HSE06 predicts that BaCaLaNbO6 in I-4 has a theoretical band gap of 5.01 eV.